crystal  space group  functional  lowest zone-center optical phonon frequency (negative if imaginary) [cm-1]
O5 Sb2 Sr2  C2/m  HISS  42.17